First-principles data

Q: What does r2SCAN + Landauer transport give for the Ta-decorated Σ3(110) twist GB in bcc-Mo (substituted for Mo, areal solute concentration 1.19 atoms/nm²) (remark: this method missed its lab check on pure metals' clean boundaries; the solute hardly binds there; the solute's site lies off the boundary plane; may not be converged)?
A: The specific resistance added to the clean boundary's is 0.023 fΩ m², the specific resistance is 0.783 fΩ m², the mean electron reflection probability is 47.5 % and the Landauer conductance per area is 0.6070 ×10¹⁵ S/m².